DFT results

Ca$_{2}$Rh$_{2}$Sn (P4/mbm)
functional: r2SCAN
magnetic moment: 0.00 μ_B/atom

Ti$_{3}$CrC$_{4}$ (P6$_{3}$/mmc)
functional: r2SCAN
formation energy from the elements: -0.72 eV/atom

Th$_{4}$AgHg (3 1 2) (I422)
functional: r²SCAN+rVV10
surface energy γ: 1.40 J/m^2

La$_{3}$CTe (Pnma)
functional: PBEsol
K$_{0}$: 52 GPa

Ba4La2Fe3CrO12F2 (Pmma)
functional: r²SCAN+U
max. atomic moment: 3.92 μ_B
μ$_{0M}$: 0.00 T

Na$_{3}$Li(C$_{2}$O$_{4}$)$_{2}$ (P-1)
functional: r²SCAN+rVV10
K$_{0}$: 46 GPa

Ca2Ir5Ga2 (R-3m), (01-12) surface
functional: r2SCAN
surface energy γ: 1.73 J/m^2

ZrWMo (3 0 1) (Imma)
functional: PBEsol
surface energy γ: 3.18 J/m^2

V$_{5}$GaC$_{2}$ (0 1 0) (Immm)
functional: r2SCAN
work function: 3.62 eV

Ta$_{2}$Co$_{3}$Al (11-21) (P6$_{3}$/mmc)
functional: r2SCAN
surface energy γ: 2.78 J/m^2

KCu$_{2}$GeSe$_{4}$ (I-42m)
functional: r²SCAN+rVV10
remark: the magnetic order is undecided
max. atomic moment: 0.08 μ_B
μ$_{0M}$: 0.02 T
unsigned degree of spin polarisation at E$_{F}$: 4 %
energy by which FM order is favored over the best competing order: 1 meV per magnetic atom

NiFe$_{3}$O$_{6}$ (P1)
functional: r²SCAN+U
K$_{0}$: 203 GPa

Cu$_{3}$WAsSe$_{3}$ (Pma2)
functional: r2SCAN
shear modulus μ: 26 GPa
E-modulus: 65 GPa

InWO$_{4}$ (Cmmm)
functional: r²SCAN+U
remark: the magnetic order is undecided
max. atomic moment: 0.45 μ_B
μ$_{0M}$: 0.16 T
energy by which FM order is favored over the best competing order: 0.0 meV per magnetic atom

Pt$_{4}$CuAl (1 3 1) (Cmmm)
functional: r2SCAN
surface energy γ: 1.68 J/m^2

B$_{7}$AsO$_{12}$ (P2$_{1}$/c)
functional: HSE06
theoretical minimum direct band gap: 6.99 eV